## hexagonal GaN, Cr atom occupying a Ga lattice site (Cr<sub>Ga</sub>), charge 0, spin 3/2, about C1 symmetry, nucleus: Ga with 4 N at 1.95 to 1.96 Å, 3.2 Å from the atom with the most spin, mean of 2 alike
PBEsol on HSE06 geometries results
⁶⁹Ga quadrupole coupling constant: 2.94 MHz
N↑ − N↓ in the atom's Voronoi cell: 0.012 electrons